{"compound": "rhombohedral CdSrS₂O₈", "space_group": "R3̄", "system": "using the SrMgS₂O₈ cell parameters", "method": "r²SCAN", "average nearest-neighbor distance ⟨d_NN⟩ [Å]": 1.645, "mean Cd-site bond distance (CN = 6) [Å]": 2.269}
{"compound": "ZnIr2Sn2", "space_group": "P-3m1", "method": "HSE", "lowest optical-branch frequency at the BZ center (negative for an imaginary mode) [1/cm]": 73.83}
{"compound": "Li4NI", "space_group": "R-3m", "system": "on the lattice of Li4NBr", "method": "HSE", "calculated bandgap [eV]": 2.56}
{"compound": "tetragonal PtMg₂Si₂", "space_group": "P4/mbm", "method": "r²SCAN", "ΔH_f [eV per atom]": -0.51}